Simulation summary

Zn5S2SeTe2 (space group Cm), I substituting for S (site 1 of 2), 1 in 6 by r2SCAN meta-GGA -> substitution energy 2.4 eV
LaFeSi2 (space group Cmcm), Al substituting for Si (5-fold site), 1 in 16 by HSE06 hybrid DFT (remark: doubtful: it includes the strain energy of another functional's geometry) -> substitution energy 1.2 eV